RPBE ΔSCF on r2SCAN+rVV10 geometries predicts that a surface W atom (bonded to 10 W, and to Br of the adsorbate; level with the adsorbate-free surface's top heavy atom; one of 4 alike) beside reacted HfBr4 (split into Br2Hf (on W) and 2 × Br (on W)) on bare W(110) (coverage 0.88 per nm²) (remark: its lab check passed, but had no case like this; other products may be lower) has a core-level W 4f7/2 binding energy (from the Fermi level, calibrated to one measured line) of 31.20 eV and a core-level W 4f7/2 binding-energy shift (relative to the substrate's own line) of -0.19 eV.